First-principles data

With MACE-MPA-0 (machine-learned potential), we obtain for Sc₄BSe₃ in #65 a formation enthalpy of -1.37 eV/atom.
Calculations on GaIn₅P₆ in #156 with GFN1-xTB (tight binding) yield a bulk elastic modulus of 69 GPa.
With HSE12, we obtain for Au₂V₃ in #139 a computed energy gap of 0.00 eV.
Calculations on InAlPSb in P21/m with HSE06 yield a bulk elastic modulus of 62 GPa.
With GAM, we obtain for Fe₂YGe₂ in #139 (remark: doubtful: it relaxed to a cell whose proportions differ from the given one's by over 8%) a DOS within ~0.4 eV of E_F of 0.559 states/eV per atom, a spin polarization near E_F of -34.06 % and a largest atomic spin magnetic moment of 2.737 μ_B.
With PBEsol, we obtain for YCrF6 in R-3 (-4.5% biaxial strain in the (0001) plane) an average volume per atom of 15.4 A^3/atom.
With HSE06, we obtain for SnSe in #42 (at 4 GPa) a computed energy gap of 0.00 eV. As measured, SnSe (phase not stated) at ambient pressure has a band gap of 0.9 eV (indirect, bulk).
Calculations on NaCs₂AsBr₂Cl₄ in #139 with r2SCAN yield a lattice parameter a of 7.483 Å, a cell length c of 11.06 Å, a density ρ of 3.567 g/cm³ and a mean nearest-neighbour (NN) spacing of 2.811 Å.
Calculations on CuPdTiHf in #99 with LDA yield an average volume per atom of 15.3 A^3/atom.
Calculations on ZrCu2Ni2Ga in Imm2 (-1% biaxial strain in the (001) plane) with r2SCAN yield a lattice parameter a of 4.704 Å, a cell length b of 4.856 Å, a cell length c of 6.879 Å, a density ρ of 8.570 g/cm³, a mean nearest-neighbour (NN) spacing of 2.509 Å and a minimum first-shell coordination distance d_min of Ga of 2.763 Å.
With optB88-vdW, we obtain for ordered Hf₀.₅Ti₀.₅Te₂ in #10 (at 1.5 GPa) a minimum optical phonon frequency ω_min at the Γ point (imaginary modes negative) of 79.06 cm⁻¹.
Calculations on Ge₃P₄ in #227 with v2-sregTM yield a DOS within ~0.4 eV of E_F of 0.470 states/eV per atom.